| crystal | system | method | remark | force pulling the CuO back (at 10.03 fs) [eV/Å] | force pulling the CuO back (at 21.1 fs) [eV/Å] | force pulling the CuO back (at 32.97 fs) [eV/Å] | force pulling the CuO back (at 48.4 fs) [eV/Å] | force pulling the CuO back (at 63.94 fs) [eV/Å] | force pulling the CuO back (at 81.58 fs) [eV/Å] |
|---|---|---|---|---|---|---|---|---|---|
| O-modified Cu(111) (9.1 O nm⁻² added to the bare surface) | recoil ejection of CuO from the surface, CuO incl. shared ligands, outward surface-normal recoil of 11.09 eV (one trajectory), 6 Cu-Cu, 1 Cu-O, 2 O-Cu surface bonds, Cu 0.75 Å below the top atom, 0.66 nm² cell, 0 K | r2SCAN molecular dynamics | may be off, as the trajectory didn't conserve energy well | 3.70 | 3.72 | 3.41 | 3.05 | 2.45 | 1.49 |